First-principles data

| formula | symmetry | case | method | remark | result |
|---|---|---|---|---|---|
| a-SiO₂ of ordinary density, built by bond switching, containing one interstitial Cu atom | - | q = +2, midgap Fermi level, mean over the most stable site in each supercell | DD-PBE0 on r2SCAN geometries | not checked against measurements; the glass is a bond-switching model | solution energy (against a free Cu atom) -0.19 eV |
| Cu atom dissolved interstitially in amorphous SiOCN with 11% H content | - | q = +1, midgap Fermi level, mean over the most stable site in each supercell | PBEsol on r2SCAN geometries | not checked against measurements; the glass is a bond-switching model | solution energy (against bulk Cu) 1.97 eV; solution energy (against a free Cu atom) -2.11 eV |
| amorphous silicon oxycarbide with 9% C and no H (modelled as Si42C10O64) | - | one CO2 molecule, at one cell's lowest site, centred 2.86 Å from the nearest atom of the undisturbed glass, closest contact C to O 2.86 Å | rev-vdW-DF2 on r2SCAN+rVV10 geometries | not checked against measurements; the glass is a bond-switching model; for the intact gas, which may also react with the glass | solution energy (from the free gas, negative if bound) -0.42 eV |
| Al₃Sc | Pm3̄m | Zn_Al center | optB86b-vdW on r2SCAN geometries | not checked against measurements | solution energy (against bulk Zn and bulk Al) 0.03 eV |